h-BN, O-for-N substitution complexed with a Si-for-B substitution, at the measured lattice, charge 0, atom: B with 2 N at 1.42 to 1.44 Å and 1 O at 1.44 Å, 1.4 Å from the defect by HSE06 ΔSCF on r2SCAN geometries (remark: such values missed their lab check, which had only other elements) -> B 1s binding energy shift with respect to the pristine bulk 1.41 eV